DFT results

crystal & symmetry & case & theory & result \\
\hline
ordered SrCu$_{2}$Sn$_{0.5}$Ge$_{1.5}$ & No. 115 & neutral point defect V$_\text{Cu}$ (site 2 of 3), 30-atom host supercell & r2SCAN meta-GGA & DOS near E$_{F}$ (about ±0.4 eV) 0.422 states/eV per atom \\
yttrium osmium boride YOs$_{3}$B$_{2}$ & No. 191 & - & r2SCAN meta-GGA & DOS near E$_{F}$ (about ±0.4 eV) 0.575 states/eV per atom \\
Ta$_{4}$NbMo$_{3}$ intermetallic & No. 47 & neutral point defect Mo$_\text{Ta}$ (next to 4 Mo and 4 Nb), 32-atom host supercell & GGA-PBEsol & DOS near E$_{F}$ (about ±0.4 eV) 0.870 states/eV per atom \\
NiAuSn$_{4}$ intermetallic & No. 123 & neutral point defect C$_\text{i}$, 24-atom host supercell & HSE06 hybrid DFT & DOS near E$_{F}$ (about ±0.4 eV) 0.365 states/eV per atom \\
calcium platinum aluminum germanide CaPt$_{2}$AlGe & No. 129 & - & HSE12 & DOS near E$_{F}$ (about ±0.4 eV) 0.421 states/eV per atom; elastic constant C$_{11}$ 117.7 GPa; elastic constant C$_{12}$ 69.23 GPa; elastic constant C$_{13}$ 122.2 GPa; elastic constant C$_{33}$ 178.2 GPa; elastic constant C$_{44}$ 44.09 GPa \\
PdCu$_{4}$ intermetallic & No. 12 & neutral point defect V$_\text{Pd}$, 30-atom host supercell & GGA-PBEsol & DOS near E$_{F}$ (about ±0.4 eV) 0.325 states/eV per atom \\
Ti2V3Fe & R-3m & neutral Ti vacancy, 24-atom cell & GGA-PBEsol & DOS near E$_{F}$ (about ±0.4 eV) 1.211 states/eV per atom \\
Ru$_{6}$RhAl$_{7}$ intermetallic & No. 123 & point defect Ni$_\text{Ru}$ (site 3 of 3), 16.7% Ni doping & r2SCAN+SOC & DOS near E$_{F}$ (about ±0.4 eV) 0.575 states/eV per atom \\